compound; symmetry; system; functional; remark; result
α-quartz SiO2; #154; pair made of boron replacing silicon and interstitial sodium, ground-state configuration in each charge state; DD-r2SCAN; "the supercell may bias an open shell's anisotropy; not checked against measurements"; "lowest eigenvalue of the elastic dipole tensor in charge state +1, with the Fermi level at the VBM (positive for lattice expansion) -4.5 eV; elastic dipole tensor, middle principal component, q = +1, EF at VBM, positive if the defect expands the lattice -1.5 eV; highest elastic dipole principal value for the defect with charge +1, Fermi level at the top of the valence band (expansion positive) 10.4 eV"
YF3(010) facet; -; reaction Y* + 3 F* + 2 SiI4(g) → Y vacancy + YFI2(g) + 2 SiFI3(g) at a top Y atom (originally bonded to 8 F), surface area of 1.66 nm² per cell; HSE06-D3(BJ)//r2SCAN+rVV10; r2SCAN+rVV10 missed its lab check on which materials etch; ΔE_overall per atom removed 5.15 eV
hydroxylated hexagonal La2O3(0001) surface with 10.0 OH/nm²; -; "band of the bend of OH bonded to two La and Mo (the lower in wavenumber of 2 such; one mode per cell) at the reacting site after the step O-H* + MoO2Cl2 → O-MoO2Cl* + HCl, in-plane cell area of 1.2 nm²"; rev-vdW-DF2; "not checked against measurements; one of several forms of this termination; the product may have lower forms"; absolute IR intensity A per cell (E-field perpendicular to the surface) 0.0 km/mol
gas-phase dissociative electron attachment e⁻ + Cu(acac)(PMe3) → Cu(PMe3) + acac⁻; -; acac: acetylacetonato; r2SCAN-D4//ωB97X-D3(BJ); not checked against measurements; 0 K thermochemical threshold energy 1.70 eV
a-GaZnO (Ga:Zn = 5:1); -; "H atom (no metal; nearest O at 2.75 and 2.83 Å; H at 0.746 Å) at an O vacancy with two H 2.3 and 2.4 Å away (charge +1; as H2; the missing O was bonded to 3 Ga; the metals nearest to the vacant site are Ga at 1.7 Å, Ga at 2.6 Å, Ga at 2.8 Å, Ga at 2.9 Å and Ga at 3.4 Å)"; DFT-r2SCAN; "not checked against measurements; a learned potential made the glass; this form is never the stable one in HSE06"; "one-third of the trace of the ¹H hyperfine tensor 3.3 MHz; smallest-magnitude principal value of the ¹H hyperfine tensor 0.4 MHz; principal ¹H hyperfine coupling constant of intermediate magnitude 1.6 MHz; principal hyperfine parameter Aii of ¹H (largest in magnitude) 7.8 MHz"
bare monoclinic HfO2(-111); -; one impact of a neutral 25 eV Ar atom, incident at 55° from the normal, on a line that passes 1.80 Å from Hf 1.2 Å below the top and 1.58 Å from O 0.4 Å below the top, slab at 0 K; r2SCAN molecular dynamics; "not checked against measurements; one trajectory, not a mean"; "Ar kinetic energy after reflection 6.46 eV; percentage of initial kinetic energy retained by the reflected argon 25.8 %; angle of reflection θr of Ar relative to the normal 49 deg; scattering angle of reflected Ar relative to the incident direction 82 deg"
H2 adsorbed on Mo(110) precovered with 2.3 (EtCp) per nm²; -; 1.75 nm² cell; RPBE//rev-vdW-DF2; "the same calculation in rev-vdW-DF2 missed its lab check on clean surfaces; an adsorbed state may be short-lived; it may split as it lands"; adsorption energy ΔE_ads (exothermic negative) 0.27 eV
a-InGaO (In:Ga = 3:1); -; O atom (neighbours Ga at 1.86 Å (which has 5 O), In at 2.15 Å (6 O), In at 2.15 Å (6 O), In at 2.27 Å (6 O)), quenched, defect-free, sample ID 6, 1 eV broadening applied, energy calibrant: measured ZnO peak; r2SCAN with a full core hole; "not checked against measurements; a learned potential made the glass"; "O K-edge XANES peak height (absolute cross section, peak 1 of 2) 1.19 Mb; maximum cross-section σ_max of O K-edge absorption peak 2 of 2 0.82 Mb"
reaction SiH2I2* → SiHI2* + H* on Si-terminated C54-TiSi2(111) precovered with 3.9 (Cp) per nm²; -; in-plane cell area 1.82 nm²; r2SCAN+rVV10//rev-vdW-DF2; "the same calculation in rev-vdW-DF2 missed its lab check on clean surfaces' barriers; the layer has a lower arrangement that the search missed; the layer rearranges into a higher form than its reference, and a lower one may exist; any barrier to entering the layer is left out; only an estimate, as no saddle converged"; transition-state energy relative to the gas-phase reactant 0.71 eV
gas-phase dissociation MnCp(CO)2(NCMe) → MnCp(CO)2 + MeCN; -; NCMe: acetonitrile; r2SCAN-D4//ωB97X-D3(BJ); "not checked against measurements; the double hybrid and the other functionals disagree; a ground state's spin is unsure"; bond dissociation energy at 0 K 1.40 eV
4H-SiC; -; pair made of magnesium replacing silicon and vanadium replacing silicon, 4H polytype, charge +1, spin 1, on the hexagonal site of Si and the quasi-cubic site of Si, about Cs symmetry, nucleus: C with 3 Si at 1.84 to 1.86 Å and 1 Mg at 2.13 Å, with the most spin, mean of 2 alike; r2SCAN on HSE06 geometries; in a test radical the isotropic part was over 25% off the all-electron value; "¹³C Fermi contact term a 29.7 MHz; ¹³C anisotropic hyperfine parameter b (A∥ = a + 2b) 20.1 MHz"
H_i near Al2O3/In-terminated InP(001); -; 1.7 Å into the InP from interface 2, the lower cation-terminated (001) face of InP against Al2O3, bonded to 1 P at charge +1, bonded to 1 P at charge -1; DFT-HSE06; "one site in one model; this method missed its lab check"; isotropic hyperfine coupling constant A_iso of the 115In nucleus with the most spin density, charge state 0 6912.2 MHz
gas-phase abstraction step Al(CH3CH(CH3)O)(CH3)2 + H → Al(CH3CH(CH2)O)(CH3)2 + H2; -; -; transition-state theory with Eckart tunneling on CCSD(T)//ωB97X-D3(BJ); this method's rates of abstraction were about tenfold off measurements; "log10 k at 100 °C (high-pressure limit, k in cm³ molecule⁻¹ s⁻¹) -17.4; log10 k at 200 °C (high-pressure limit, k in cm³ molecule⁻¹ s⁻¹) -16.2; log10 k at 300 °C (high-pressure limit, k in cm³ molecule⁻¹ s⁻¹) -15.3; log10 k at 400 °C (high-pressure limit, k in cm³ molecule⁻¹ s⁻¹) -14.7"
amorphous In-Ga-Zn oxide (In:Ga:Zn = 1:1:2); -; "Zn atom (bonded to 4 O; 2.86 Å from the defect) at an O vacancy (charge +2; the missing O was bonded to 4 Zn; nearest metals Zn at 1.9 Å, Zn at 2.2 Å, Zn at 2.4 Å, Zn at 2.7 Å and Zn at 2.9 Å)"; LAK on r2SCAN geometries; "such values missed their lab check; a learned potential made the glass"; ⁶⁷Zn quadrupolar coupling constant C_Q 21.4 MHz
Ti(NMe2)4 adsorbed on bare bixbyite In2O3(111); -; molecular adsorbate, areal density 0.56 nm⁻²; rev-vdW-DF2//r2SCAN+rVV10; not checked against measurements; adsorbate binding energy Eb (more negative = stronger binding) -2.15 eV
Ni(PF3)4 on the Ni/Si-terminated (111) surface of NiSi at an initial CH3 coverage of 3.9 nm⁻²; -; in-plane cell area 1.54 nm²; rev-vdW-DF2; -; "Bader net charge Q_ads -0.07 e; ΔWF on adsorption 0.06 eV; highest-frequency harmonic mode of the adsorbate 897 cm⁻¹"
unsupported 8-cation-layer Hf0.5Zr0.5O2 (101) slab cleaved from the centrosymmetric orthorhombic Pbcn phase; -; orientation given in the axes of a 4.9 × 5.7 × 5.2 Å cell, Hf planes alternating with Zr planes, 2 H2O per surface, in-plane cell area 41 Å²; PBEsol on r2SCAN+rVV10 geometries; not checked against measurements; energy of the parent bulk crystal relative to the bulk monoclinic (P21/c) phase 146.2 meV per cation
amorphous phase of In-Ga-Zn-O with 4:2:3 cation stoichiometry; -; "O atom (neighbours Ga at 1.79 Å (which has 4 O), Zn at 1.90 Å (4 O), Zn at 1.90 Å (4 O); 3.62 Å from the defect) at an O vacancy holding one H (charge -1; as H on metal; the missing O was bonded to 1 In, 1 Ga and 1 Zn; nearest metals Ga at 1.8 Å, Zn at 2.5 Å, In at 2.6 Å, Zn at 3.0 Å and In at 3.5 Å)"; LAK ΔSCF on r2SCAN geometries; "not checked against measurements; a learned potential made the glass; it may ionize in a larger cell; metals trap two of the electrons, and in HSE06 such forms are almost never as stable as charge +1; without the cell's charged background, about 0.2 eV higher per unit of positive charge"; O 1s chemical shift in binding energy, referenced to the average of all O sites in the defect-free film -0.48 eV
Zn_i near the amorphous SiO2/amorphous InGaZnO4 interface, model 2; -; 0.7 Å deep in the amorphous SiO2 measured from interface #1, number of O bonds 4 for charge +2 e and 4 for charge 0 e; DFT-HSE06; "one site in one model; a metastable level; includes a wider rearrangement of the stack; not converged with the cell's size; this method missed its lab check; includes rebonding"; "optical (vertical) transition level ε_opt(0→+1) with respect to the valence band maximum of amorphous InGaZnO4 0.67 eV; relaxation energy after the vertical transition from charge 0 to +1 1.30 eV; ΔQ between the relaxed geometries of charge states +1 and 0 14.9 amu^½ Å"
hydroxylated α-Al2O3(0001), with 15.3 bridging OH per nm²; -; "reaction O-WF5* + H2O → O-WF4(OH)* + HF (co-reactant's ligand exchange; following O-H* + WF6 → O-WF5* + HF; the grafted W is bonded to one O of the surface), 1.37 nm² cell"; RPBE//r2SCAN+rVV10; r2SCAN+rVV10 missed its lab check on barriers; "activation energy Ea measured from the adsorbed state 1.14 eV; transition-state energy relative to the separated reactants 0.86 eV"
amorphous phase of In-Ga-Zn-O with 5:1:3 cation stoichiometry; -; In atom (bonded to 6 O at 2.09 to 2.37 Å), melt-quench model no. 5, without defects; DFT-r2SCAN; "such values missed their lab check, which had only other elements; a learned potential made the glass"; "quadrupole coupling constant C_Q of ¹¹⁵In -271 MHz; asymmetry parameter η of the electric field gradient tensor 0.24"
gaseous Rh(CO)2(NO); -; name: dicarbonyl(nitrosyl)rhodium; G0W0@ωB97X-D3(BJ)//ωB97X-D3(BJ); not checked against measurements; "binding energy of occupied level 7 counted down from the HOMO, degenerate levels counted once 16.9 eV; binding energy of occupied level 8 counted down from the HOMO, degenerate levels counted once 17.9 eV; binding energy of occupied level 9 counted down from the HOMO, degenerate levels counted once 19.3 eV; binding energy of occupied level 10 counted down from the HOMO, degenerate levels counted once 22.4 eV; binding energy of occupied level 11 counted down from the HOMO, degenerate levels counted once 35.3 eV; binding energy of occupied level 12 counted down from the HOMO, degenerate levels counted once 36.9 eV"
reaction Ru(acac)(CO)2* → Ru(acac)(CO)* + CO* on Al/Ru-terminated RuAl(110); -; acac: acetylacetonate; RPBE//rev-vdW-DF2; -; activation barrier relative to the adsorbed reactant 0.91 eV
reaction CH4* → CH3* + H* on Si-terminated CoSi2(111) precovered with 5.4 CH3 per nm²; -; in-plane cell area 1.12 nm²; harmonic transition-state theory on rev-vdW-DF2; "this method missed its lab check on clean surfaces' barriers; the surface itself rearranges; the layer rearranges into a lower form than its reference"; common logarithm of the rate constant of the back reaction in s⁻¹ per site, at 300 °C and unit coverages -3.0